{"compound": "H:GaP(001)-2×2", "system": "neutral Te atom on P's site, one H adsorbed on each dimer, 1.18 nm² slab cell", "method": "HSE06-D3(BJ)//r2SCAN+rVV10", "remark": "r2SCAN+rVV10 missed its lab check; its electronic state is in doubt", "segregation energy from the ninth atomic layer to the third atomic layer (negative if favourable) [eV]": -0.28, "segregation energy from the ninth atomic layer to the fifth atomic layer (negative if favourable) [eV]": -0.07, "segregation energy from the ninth atomic layer to the seventh atomic layer (negative if favourable) [eV]": -0.11}